Crystal; System; Method; Remark; Electric quadrupole coupling constant C_Q of the O-17 nucleus [MHz]; Quadrupole asymmetry parameter η
amorphous InGaZnO4; "O atom (bonded to 1 In, 1 Ga and 1 Zn; to 2 In, 1 Ga and 1 Zn without the defect; 2.34 Å from the defect) at an O vacancy (charge +2; the missing O was bonded to 1 In, 1 Ga and 2 Zn; nearest metals Zn at 2.2 Å, Zn at 2.4 Å, In at 2.4 Å, Ga at 3.0 Å and In at 3.6 Å)"; DFT (r2SCAN); "such values missed their lab check; a learned potential made the glass; includes a lasting rearrangement of the glass"; 6.04; 0.55